{"compound": "Zr2HfSe3Te3", "space_group": "Cm", "system": "2D form, 1 layer", "method": "rVV10", "electron work function [eV]": 5.05}
{"compound": "AsP", "system": "point defect Ge_As in a sheet, 1 in 24", "method": "GAM", "electron work function [eV]": 5.05}
{"compound": "In2Pd4Ca (100)", "space_group": "P4_2/mnm", "system": "7.8 Å film", "method": "r²SCAN", "electron work function [eV]": 3.84}
{"compound": "TiTe4", "system": "(110) film, about 14 Å thick", "method": "PBEsol", "electron work function [eV]": 4.34}
{"compound": "Mo2W3Nb4 (10-10)", "space_group": "P-3m1", "system": "7.8 Å film", "method": "r2SCAN+SOC", "electron work function [eV]": 3.96}
{"compound": "MnAsSe", "system": "(001) thin film, about 8 Å thick (on the ordered crystal's own axes), with Sb for the outermost As", "method": "PBEsol", "electron work function [eV]": 4.80}
{"compound": "LiReO3", "space_group": "R3c", "system": "(11-20) surface, 5.1 Å film", "method": "AM05", "electron work function [eV]": 3.68}
{"compound": "SnRh2Ba (10-10)", "space_group": "P6_3/mmc", "system": "3.9 Å film", "method": "BLYP", "electron work function [eV]": 1.82}
{"compound": "Mo5Nb (010)", "space_group": "C2/m", "system": "6.7 Å film", "method": "r2SCAN+SOC", "electron work function [eV]": 4.69}
{"compound": "RhBa2 (11-20)", "space_group": "P-3m1", "system": "11.1 Å film", "method": "PBEsol", "electron work function [eV]": 2.25}
{"compound": "MoNb3CN2 (100)", "space_group": "Immm", "system": "8.7 Å film", "method": "r²SCAN", "electron work function [eV]": 3.25}
{"compound": "Y5RhAu4", "space_group": "P4/mmm", "system": "(110) surface, 9.9 Å film", "method": "r²SCAN", "electron work function [eV]": 3.35}
{"compound": "Ta5Te2", "space_group": "I4/mmm", "system": "2D form, 2 layers", "method": "rMS-RPBEl", "electron work function [eV]": 3.70}
{"compound": "Ga4MgSr (11-20)", "space_group": "P-6m2", "system": "4.4 Å film", "method": "vdW-DF3-opt2", "electron work function [eV]": 3.87}
{"compound": "Co3IrRu", "system": "(010) thin film, about 7 Å thick (on the ordered crystal's own axes), with Ni for the outermost Co", "method": "r²SCAN", "remark": "doubtful", "electron work function [eV]": 4.86}
{"compound": "La5NS4 (100)", "space_group": "R-3m", "system": "13.6 Å film", "method": "r²SCAN", "electron work function [eV]": 3.46}
{"compound": "AlGa4La5 (101)", "space_group": "P4/mmm", "system": "14.6 Å film", "method": "HISS", "electron work function [eV]": 3.25}
{"compound": "Al2Hf6N (111)", "space_group": "Fm-3m", "system": "5.0 Å film", "method": "r2SCAN+SOC", "electron work function [eV]": 4.30}
{"compound": "ZrTiC2", "space_group": "R-3m", "system": "(11-20) surface, 9.5 Å film", "method": "HSE12", "electron work function [eV]": 3.51}
{"compound": "beta-MoGe2 (100)", "system": "9.9 Å film", "method": "r²SCAN", "electron work function [eV]": 4.70}
{"compound": "Ir3Zn", "space_group": "P-6m2", "system": "(11-20) surface, 5.4 Å film", "method": "HSE06", "electron work function [eV]": 4.80}
{"compound": "YNi4Sn6", "space_group": "I-42m", "system": "(001) surface, 13.9 Å film", "method": "PBEsol", "electron work function [eV]": 4.45}
{"compound": "CoCu2Al4", "space_group": "Cm", "system": "(010) surface, 5.5 Å film", "method": "r²SCAN", "remark": "doubtful", "electron work function [eV]": 4.20}
{"compound": "AlCuCoTa (110)", "space_group": "P4mm", "system": "4.0 Å film", "method": "PBEsol", "electron work function [eV]": 4.54}
{"compound": "Cu5PtSc6 (010)", "space_group": "Cmmm", "system": "13.6 Å film", "method": "HSE06", "electron work function [eV]": 3.56}
{"compound": "Co4RhIr3 (11-20)", "space_group": "R3m", "system": "6.6 Å film", "method": "LDA", "electron work function [eV]": 4.48}
{"compound": "Pt5B2", "space_group": "C2/c", "system": "(001) surface, 11.4 Å film", "method": "r2SCAN+SOC", "electron work function [eV]": 5.52}
{"compound": "NiTi3", "system": "(001) thin film, about 8 Å thick, with Cu for the outermost Ni", "method": "HSE06", "electron work function [eV]": 3.90}
{"compound": "Ru3V (0001)", "space_group": "P6_3/mmc", "system": "4.2 Å film", "method": "HISS", "electron work function [eV]": 4.65}
{"compound": "IrTa8 (110)", "space_group": "I4/mmm", "system": "6.8 Å film", "method": "HSE12s", "electron work function [eV]": 4.93}
{"compound": "BaMgAl2Si", "space_group": "Imm2", "system": "(100) surface, 9.0 Å film", "method": "rev-vdW-DF2", "electron work function [eV]": 3.30}
{"compound": "PdGeBi", "space_group": "C2/m", "system": "(100) surface, 17.5 Å film", "method": "TM", "electron work function [eV]": 4.18}